DFT results

Calculations on CuGe2O5 (P2/m, monoclinic) with r2SCAN yield a density of 6.21 g/cc and an atomization energy per atom of 4.77 eV/atom. With r2SCAN, we obtain for Sr2SmMgN3 (P21, monoclinic) (remark: 4f moments left out) a magnetic moment per atom of 0.0 Bohr magnetons per atom.